Task: estimate the DFT-r2SCAN result for S5 Sc6 Si1 (space group C2/m).
Answer: resistivity at 300 K of a square wire 8 nm wide in r2SCAN, with any correction for spin-orbit coupling 41.6 μΩ cm, Drude lifetime of the electrons at 300 K in r2SCAN, with any correction for spin-orbit coupling 9.5 fs, phonon-limited resistivity at 77 K by Ziman's formula in r2SCAN, with any correction for spin-orbit coupling 2.65 μΩ cm, plasma energy in r2SCAN, with any correction for spin-orbit coupling 4.63 eV, rise of the phonon-limited resistivity with temperature at 300 K in r2SCAN, with any correction for spin-orbit coupling 0.385 % per K and ratio of the highest to the lowest resistivity by direction in r2SCAN, with any correction for spin-orbit coupling 1.22